{"formula": "clean Ru(0001) surface", "case": "surface Ru atom (bonded to 9 Ru, and to Mo of the adsorbate; 0.1 Å below the adsorbate-free surface's top heavy atom) beside intact adsorbed Mo(NtBu)2(NMe2)2, areal coverage of 0.63 per square nanometer", "xc": "RPBE ΔSCF on r2SCAN+rVV10 geometries", "remark": "its lab check passed, but had no case like this; partly dissociated, with a bond stretched by over 18%", "Ru 3d5/2 core-level binding energy (CLBE, Fermi-level reference, aligned to one measured peak) [eV]": 279.80, "ΔBE(Ru 3d5/2) vs. the substrate peak [eV]": -0.19}